First-principles data

## oxygen vacancy (V_O) with adjacent yttrium-for-hafnium substitution (2 Y for 2 Hf) near the interface of amorphous InGaZnO4 with amorphous HfO2, depth in a-HfO2 = 0.0 Å, relative to interface 1
r2SCAN meta-GGA results
remark: one site in one model; includes a wider rearrangement of the stack; a lower structure may be missing; a nearby site is lower; a lower state of another sort isn't counted; not checked against measurements
passivation reaction energy (negative if exothermic) exchanging atoms with hcp Y and hcp Hf (Fermi level at mid-gap of amorphous InGaZnO4): 3.53 eV